Within v2-sregTM, the (101) surface of Sc2Ge [P4/nmm] (10.6 Å film) is found to have a calculated band gap of 0.00 eV. The (010) face of orthorhombic Ag$_6$Au$_2$Sb [Immm] (13.0 Å film) was studied in HSE, where its calculated band gap equals 0.00 eV. Within GGA-PBEsol, CsRbMn2Br6 [P-6m2] (remark: not the ground state) is found to have a formation enthalpy of -1.31 eV per atom. TaPt5 [C2/m] was studied in HSE, where its D(E) averaged from about 0.2 eV below to about 0.2 eV above E$_F$ equals 0.436 states/eV per atom. S substituting for O (site 1 of 2) in Ca2ZrPbO6 [R3] (1 in 24) was studied in HSE, where its calculated largest E$_g$ near the Fermi energy equals 3.147 eV and its calculated gap between the highest occupied and lowest unoccupied levels equals 3.147 eV. Nb substituting for Zr in rhombohedral ZrHf$_2$C$_2$ [R-3m] (1 in 7) was studied in OFR2 (remark: doubtful: it includes the strain energy of another functional's geometry), where its substitutional energy equals 0.40 eV. Neutral Al on the Ta site (AlTa) (site 2 of 2) in Ta2MoAlN2 [P21/m] (24-atom cell, chemical potentials of the pure elements) was studied in r²SCAN, where its formation energy E$_f$ equals 0.11 eV. Within r²SCAN, a neutral Ba-site vacancy (18-fold site) in monoclinic InHg$_{10}$Ba$_3$ [C2/m] (28-atom cell, from the pure elements) is found to have a formation energy E$_f$ of 2.54 eV. Within GGA-PBEsol, tetragonal Ir$_8$W [I4/mmm] is found to have a formation enthalpy of -0.16 eV per atom. Ni substituting for Co in TaMnCoGa [F-43m] (1 in 8) was studied in GGA-PBEsol, where its D(E) averaged from about 0.4 eV below to about 0.4 eV above E$_F$ equals 0.579 states/eV per atom. W substituting for Mn (next to 3 Hf, 6 Mn and 3 Ti) in HfTi2Mn8Zn [P3m1] (12.5% W) was studied in SOGGA11, where its D(E) averaged from about 0.4 eV below to about 0.4 eV above E$_F$ equals 1.219 states/eV per atom. Within GGA-PBEsol, Ti5NbNi6Ag3 [Cmmm] (middle pair) is found to have a minimum distance between the two niobium atoms of 3.570 Å. The (101) face of tetragonal TlCo$_2$Se$_2$ [I4/mmm] (3.6 Å film) was studied in GGA-PBEsol, where its surface energy σ equals 0.65 J m⁻². Within BLYP, the (100) face of tetragonal Co$_3$Si [I4/mmm] (3.5 Å film) is found to have a D(E) averaged from about 0.2 eV below to about 0.2 eV above E$_F$ of 1.647 states/eV per atom, a spin polarization ratio near the Fermi energy of -60.21 % and a maximum atom-resolved spin moment of 1.689 μ_B. Within r²SCAN, Ag substituting for Ni (12-fold site) in tetragonal InNi$_5$P [P4/mmm] (1 in 20) is found to have a substitutional energy of 0.85 eV. Within MACE-MPA-0 (machine-learned potential), Ti2Ni2Zn3 [R-3m] is found to have a volume per atom of 14.2 Å^3/atom. Within HSE, a neutral O-site vacancy in cubic CoNaK$_2$N$_6$O$_{12}$ [Fm-3] (44-atom cell, from the pure elements) is found to have a formation energy E$_f$ of 2.10 eV. Within r²SCAN, As substituting for Se (site 2 of 3) in monoclinic CdMg$_2$Se$_3$ [Cc] (1 in 18) is found to have a substitutional energy of 2.88 eV. orthorhombic BiNa$_2$Fr [Pmmn] was studied in GGA-PBEsol, where its elastic Debye temperature θ$_D$ equals 106.2 K. monoclinic Al$_2$Pt$_2$Co$_3$Ti$_3$ [C2/m] was studied in r²SCAN, where its D(E) averaged from about 0.4 eV below to about 0.4 eV above E$_F$ equals 0.583 states/eV per atom, its spin polarization ratio near the Fermi energy equals 29.68 % and its maximum atom-resolved spin moment equals 1.600 μ_B. The (110) face of monoclinic Ru$_2$Y$_4$Mg$_3$ [P2/m] (10.2 Å film) was studied in HSE, where its calculated band gap equals 0.00 eV. The (110) face of tetragonal TlLiSe$_2$ [I-42d] (8.4 Å film) was studied in LDA, where its electron affinity (EA) equals 4.69 eV. Ta substituting for Ca (4-fold site) in Ca5Pd2 [P-1] (1 in 20) was studied in optB88-vdW, where its D(E) averaged from about 0.4 eV below to about 0.4 eV above E$_F$ equals 0.750 states/eV per atom. LuO2 [C2/m] was studied in HSE, where its lattice parameter a equals 6.771 Å, its lattice constant b equals 3.586 Å, its cell parameter along the c axis equals 6.061 Å, its D$_{calc}$ equals 9.387 g/cm^3, its nearest-neighbor distance averaged over all atoms equals 1.954 Å and its conventional unit cell angle β equals 95.65 degrees.